With HSE06 hybrid DFT, we obtain for an As vacancy with 2 F atoms added near the interface between Al2O3 and cation-terminated In0.5Ga0.5As(001) (2.0 Å into the In0.5Ga0.5As from interface 1, the upper cation-terminated (001) face of In0.5Ga0.5As against Al2O3) (remark: one site in one model; shallow levels aren't counted) a lowest-energy charge state over the entire In0.5Ga0.5As bandgap of 1 e.